compound  space group  system  theory  remark  result
wurtzite GaN  P63mc  Al on Ga's site next to Mg on Ga's site, charge 0, spin 1/2, about C1 symmetry, nucleus: Ga with 4 N at 1.91 to 1.96 Å, 5.0 Å from the atom with the most spin  PBEsol on HSE06 geometries  may not be the lowest state of this charge; not fully relaxed; the cell is far too small for this state; not a gapped ground state in this method  ⁶⁹Ga nuclear quadrupole coupling eQV_zz/h -10.7 MHz; N↑ − N↓ in the atom's Voronoi cell 0.001 electrons
beta-gallium sesquioxide  -  substitutional Si on the Ga site neighboring substitutional Li on the Ga site (Si_Ga–Li_Ga), charge +1, spin 1, on the Ga site with 4 O at a mean 1.84 Å and the Ga site with 4 O at a mean 1.84 Å, about C1 symmetry, nucleus: Ga with 6 O at 1.91 to 2.09 Å, 2.0 Å from the atom with the most spin  DD-PBE0 on HSE06 geometries  the sign means little, as η is near 1  ⁶⁹Ga nuclear quadrupole coupling eQV_zz/h -18.8 MHz